{"compound": "amorphous phase of In-Ga-Zn-O with 2:3:1 cation stoichiometry", "system": "Ga atom (bonded to 4 O; to 5 O without the defect; 3.86 Å from the defect) at interstitial H (charge -1; as a hydroxyl; nearest metals Zn at 2.4 Å, In at 2.5 Å, In at 2.5 Å, Ga at 2.7 Å and Ga at 2.7 Å)", "method": "r2SCAN", "remark": "such values missed their lab check; a learned potential made the glass; metals trap two of the electrons, and in HSE06 such forms are almost never as stable as charge +1", "⁷¹Ga C_Q [MHz]": -9.5, "electric-field-gradient (EFG) asymmetry η": 0.71}
{"compound": "ferroelectric Pca2_1 ZrO2(001) film sandwiched between O-terminated RuO2(100) electrodes under short-circuit conditions", "system": "8 cation planes thick, rutile RuO2 strained to fit the film, abrupt single-domain model, polarization counted from cubic fluorite, polarized from bottom to top, with one O moved from the film's outermost layer into the electrode at the top interface, one per 80 Å², neutral cell", "method": "r2SCAN+rVV10", "remark": "not checked against measurements; an electrode reconstructed; the film's middle turned into the tetragonal phase", "defect-to-bottom-electrode electron transfer (Bader, electrode atoms only)": 0.07, "ΔN_e (Bader, defect to top electrode's own atoms)": 0.03, "Bader partial charge of the migrated O [e]": -0.65, "moved O depth into the electrode from its first metal plane [Å]": 1.93}
{"compound": "zincblende GaAs", "system": "P interstitial (P_{i}), charge -1, no free-carrier scattering, 1e20 defects/cm³", "method": "HSE06 (partly with r2SCAN force constants) + T-matrix and Boltzmann transport", "remark": "the same calculation in r2SCAN missed its lab check on dopants that give free carriers; the defect's scattering is probably a little low; from a small supercell, whose images affect the defect strongly", "lattice thermal conductivity at 300 K with defect scattering from force-constant changes only (defect mass neglected) [W/(m K)]": 20.7}
{"compound": "amorphous oxide of In and Zn in the atomic ratio 1:5", "system": "Zn atom (bonded to 4 O; 3.75 Å from the defect) at an O vacancy (charge +2; the missing O was bonded to 4 Zn; nearest metals Zn at 2.2 Å, Zn at 2.2 Å, Zn at 2.3 Å, Zn at 2.6 Å and In at 2.9 Å)", "method": "LAK on r2SCAN geometries", "remark": "such values missed their lab check; a learned potential made the glass", "zinc-67 quadrupolar coupling C_Q [MHz]": 19.0}
{"compound": "amorphous oxide of In and Ga in the atomic ratio 1:5", "system": "In atom (with a share of the trapped electrons; neighbours O at 2.12, 2.13, 2.13 and 2.51 Å; nearest metal Ga at 2.53 Å; 3.01 Å from the defect) at interstitial H (charge -1; as a hydroxyl; nearest metals Ga at 2.2 Å, Ga at 2.4 Å, In at 2.7 Å, In at 3.0 Å and Ga at 3.2 Å)", "method": "HSE06 ΔSCF on r2SCAN geometries", "remark": "not checked against measurements; a learned potential made the glass; metals trap two of the electrons, and in HSE06 such forms are almost never as stable as charge +1; includes a lasting rearrangement of the glass; without the cell's charged background, about 0.2 eV higher per unit of positive charge", "In 3d BE shift vs. mean In BE of the defect-free film [eV]": -0.10}
{"compound": "Al on Ga's site near the interface of amorphous Al2O3 on β-Ga2O3(-201)", "system": "7.0 Å into the β-Ga2O3 from interface 1", "method": "r2SCAN", "remark": "one site in one model; shallow levels aren't counted", "stable charge across the gap of β-Ga2O3 [e]": 0.00}
{"compound": "Ta solute at the fcc Rh Σ3 (112)[1-10] STGB", "system": "substituting for Rh, 2.83 solute atoms per nm²", "method": "r2SCAN + Landauer transport", "remark": "this method missed its lab check on pure metals' clean boundaries; the solute hardly binds there; the solute's site lies off the boundary plane; may not be converged", "solute-induced increase in specific grain boundary resistance [fΩ m²]": 0.132, "resistance–area product (RA) [fΩ m²]": 0.500, "mean reflection coefficient for electrons [%]": 53.6, "areal Landauer conductance [×10¹⁵ S/m²]": 1.073}
{"compound": "H-covered ZrN(100) at a coverage of 19.1 H atoms/nm², starting from the clean surface", "system": "0.84 nm² cell", "method": "r2SCAN+rVV10", "remark": "a rebuilt layer, which a real surface needn't reach", "mean net atomic charge (Bader) of added H with 2 Zr neighbours [e]": -0.53, "mean H-Zr bond length for added H bonded to 2 Zr [Å]": 2.014}
{"compound": "P-4m2 InAlP2 with 6.8×10²⁰ Be atoms/cm³ occupying 6.25% of the In positions", "system": "ordered alloy, periodic array of neutral dopants, at the undoped r2SCAN lattice, no spin-orbit coupling", "method": "TASK on r2SCAN geometries", "remark": "the same calculation in HSE06 missed its lab check; the band edge that is followed isn't the host's outermost in this method", "theoretical carrier-induced bandgap shift at matched hole density (undoped host, uniform neutralising background) [eV]": 0.032}
{"compound": "cleavage of the Si–O bond by aqueous OH⁻ in the Si(OH)2F-OSiH3 cluster model of SiO2", "system": "6 further explicit waters, etchant at 1 mol/L, associative path", "method": "LC-ωPBE-D3(BJ)/SMD//B3LYP-D4", "remark": "this method missed its lab check; in ωB97M-V/SMD it lies below a neighboring minimum, so is no barrier from that side", "ΔG(separated reactants → TS2) at 25 °C (H transfer) [kJ mol⁻¹]": 23.3, "ΔG‡ of TS3 (step with 2 H transfers) with respect to the separated reactants at 25 °C [kJ mol⁻¹]": 22.5}
{"compound": "wurtzite GaN", "system": "vacancy–S complex (Vac_{Ga}–S_{N}), charge 0, spin 1, about C1 symmetry, nucleus: N with 3 Ga at 1.93 to 1.94 Å, with the most spin, mean of 2 alike", "method": "PBEsol on HSE06 geometries", "isotropic ¹⁴N hfcc [MHz]": 12.1, "axial part b of the ¹⁴N hyperfine interaction (A∥ = a_iso + 2b) [MHz]": 14.9, "¹⁴N quadrupole coupling constant e²qQ/h [MHz]": 2.50, "spin density integrated over the atom's Voronoi cell [electrons]": 0.656}
{"compound": "α-Ge", "system": "S–vacancy pair (Vac_{Ge}–S_{Ge}), at the measured lattice, charge 0, atom: S with 3 Ge at 2.42 Å, part of the defect", "method": "HSE06 ΔSCF on r2SCAN geometries", "remark": "such values missed their lab check, which had only other elements; the ground state's spin is unsure; one k-point can split like atoms by about 0.3 eV", "ΔE_B(S 2p) relative to S_Ge (q = 0) [eV]": 0.33}
{"compound": "glassy Hf2Si2O5N2", "system": "reaction Hf-O + NH3 → Hf-NH2 + H-O of one molecule with one Hf-O bond, at one 1.96 Å bond picked for a low product, with the attacked Hf bonded to 6 O, and the leaving O to 2 Hf at an angle of 147° to the bond, in the product", "method": "r2SCAN+rVV10", "remark": "a learned potential made the glass; other bonds change too; the attacked bond doesn't fully break", "QTAIM charge of the attacked Hf center [e]": 2.65, "atoms-in-molecules (AIM) net charge of the leaving oxygen [e]": -1.32, "Bader charge on the N atom of the molecule [e]": -1.47, "Bader charge on the transferred H atom [e]": 0.64}
{"compound": "monoclinic HfO2", "space_group": "P21/c", "system": "N on O's site next to Ti on Hf's site, charge +2, spin 1/2, on the O site with 3 Hf at a mean 2.08 Å, about C1 symmetry, nucleus: Hf with 6 O at 2.04 to 2.23 Å and 1 N at 2.34 Å, 2.34 Å from the atom with the most spin", "method": "r2SCAN on HSE06 geometries", "remark": "hardly checked against measurements for such a metal; the isotropic part lacks core polarization", "Hf-177 isotropic HFCC [MHz]": -13.1, "¹⁷⁷Hf dipolar HFC A_dip (A∥ = A_iso + 2A_dip) [MHz]": -0.58}
{"compound": "Ru2Al3", "space_group": "I4/mmm", "system": "La on Ru's site", "method": "r2SCAN", "net Bader charge of lanthanum [e]": 0.61, "μ(La) [μ_B]": 0, "relaxation volume [Å3]": 21.1, "d_min(La-Ru) [Å]": 2.68, "d_min(La-Al) [Å]": 2.83}
{"compound": "near-interface V_O, SiO2 on the polar faces of GaN", "system": "1.2 Å into the amorphous SiO2 from interface 1, the Ga face, (0001), of GaN against SiO2, total charge 0, reaction: the O vacancy + H2 → 2 H on its cations", "method": "HISS + transition-state theory with a kT/h prefactor", "remark": "one path at one site in one model; not checked against measurements", "log₁₀ of the forward reaction rate (s⁻¹) including zero-point energy at 125 °C": -7.7, "log₁₀ of the forward reaction rate (s⁻¹) including zero-point energy at 400 °C": 1.0, "common logarithm of the zero-point-corrected back-reaction rate in s⁻¹ at 125 °C": -23.0, "common logarithm of the zero-point-corrected back-reaction rate in s⁻¹ at 400 °C": -8.1}
{"compound": "cleavage of the Si–Ge bond by aqueous HF2⁻ in the SiF3-Ge(SiH3)3 cluster model of SiGe", "system": "3 further explicit waters, etchant at 1 mol/L, associative path", "method": "ωB97M-V/SMD//B3LYP-D4", "remark": "this method missed its lab check; the vibrations don't confirm a saddle; ωB97M-V's barriers for Ge and SiGe are far above those from measured etch rates", "Gibbs free energy barrier at 25 °C (largest rise from the reactants or any preceding minimum) [kJ mol⁻¹]": 19.6, "lg(k/s⁻¹) per bond from Eyring theory at 25 °C and c(etchant) = 1 mol/L": 9.4, "log10 of the bimolecular Eyring rate constant per bond (L mol⁻¹ s⁻¹, 25 °C, dilute limit)": 9.4}
{"compound": "amorphous oxide of Ga and Zn in the atomic ratio 5:1", "system": "Zn atom (bonded to 5 O; 3.89 Å from the defect) at an O vacancy (charge +2; the missing O was bonded to 3 Ga; nearest metals Ga at 1.9 Å, Ga at 2.6 Å, Ga at 2.8 Å, Ga at 3.0 Å and Ga at 3.0 Å)", "method": "r2SCAN", "remark": "not checked against measurements; a learned potential made the glass; includes a lasting rearrangement of the glass; without the cell's charged background, about 0.2 eV higher per unit of positive charge; with the core hole its sign may differ", "initial-state Zn 1s core-level shift (CLS) from the mean Zn binding energy in the defect-free film [eV]": 0.49, "initial-state zinc 1s core-electron binding energy minus that of the same atom without the defect [eV]": 0.50}
{"compound": "reaction RuCp2* → Ru(cyclo[CCHCHCHCH])(Cp)* + H* on Ru(0001)", "method": "harmonic transition-state theory on RPBE//rev-vdW-DF2", "remark": "an adsorbate's ring lies on the surface, and has nearly left its metal", "log₁₀(k_−1/s⁻¹), reverse step, per site with θ = 1 for each reacting adsorbate, T = 300 °C": -3.9}
{"compound": "CH3CH2OH(ads) → CH2CH2OH(ads) + H(ads) on acetylacetonate-covered Ir(111) (3.1 ligands/nm²)", "system": "1.61 nm² cell, acac: acetylacetonate", "method": "harmonic transition-state theory on RPBE//rev-vdW-DF2", "remark": "the layer has a lower arrangement that the search missed; the layer rearranges into a higher form than its reference, and a lower one may exist; the search may have missed a lower arrangement of the layer; the reactant is unbound in this method, so this means little", "lg(k_fwd/s⁻¹) at 200 °C": 0.0, "lg(k_fwd/s⁻¹) at 300 °C": 2.1, "lg(k_fwd/s⁻¹) at 400 °C": 3.6}
{"compound": "cubic Mo", "space_group": "Im-3m", "system": "cleavage along a (100) plane doped with Be at Mo sites, 2.52 Be per nm² or 1 per 4 primitive cells of the plane, neutral cell, cut between atomic planes 1.58 Å apart", "method": "r2SCAN", "remark": "r2SCAN probably overstates the clean faces' magnetism", "energy per unit area to pull the two half-crystals rigidly apart by 0.25 Å [J m-2]": 0.415, "energy per unit area to pull the two half-crystals rigidly apart by 0.45 Å [J m-2]": 1.104, "energy per unit area to pull the two half-crystals rigidly apart by 0.65 Å [J m-2]": 1.906, "energy per unit area to pull the two half-crystals rigidly apart by 0.9 Å [J m-2]": 2.894, "energy per unit area to pull the two half-crystals rigidly apart by 1.4 Å [J m-2]": 4.477, "energy per unit area to pull the two half-crystals rigidly apart by 2.2 Å [J m-2]": 5.885}
{"compound": "P42/nmc-phase ZrO2 whose cation sites are 12.5% Tb and whose O sites are 3.12% vacant, the vacancies compensating the dopant", "system": "stress-free, one quasi-random Zr28Tb4O62 cell", "method": "HSE06", "remark": "not checked against measurements; the tetragonal cell is distorted, and is tetragonal only on average; 4f levels left out", "theoretical band gap (counting any defect levels) [eV]": 5.6}
{"compound": "amorphous phase of In-Ga-Zn-O with 1:3:6 cation stoichiometry", "system": "Zn atom (with a share of the trapped electrons; neighbours O at 1.93 and 1.98 Å; nearest metal Zn at 2.47 Å; 1.63 Å from the defect) at an O vacancy with one H 4.2 Å away (charge -1; as H on metal; the missing O was bonded to 1 Ga and 3 Zn; the metals nearest to the vacant site are Zn at 1.4 Å, Zn at 1.4 Å, Zn at 1.6 Å, Zn at 3.4 Å and Zn at 3.4 Å)", "method": "HSE06 on r2SCAN geometries", "remark": "such values missed their lab check; a learned potential made the glass; metals trap two of the electrons, and in HSE06 such forms are almost never as stable as charge +1", "zinc-67 quadrupolar coupling C_Q [MHz]": 46.0, "electric-field-gradient (EFG) asymmetry η": 0.38}
{"compound": "alpha-Al2O3", "space_group": "R-3c", "system": "Ca on Al's site next to Si on Al's site, charge -2, C1 symmetry", "method": "HSE06 at r2SCAN's lattice", "⟨d(Si–O)⟩ over 2 O neighbors of the defect Si [Å]": 1.680}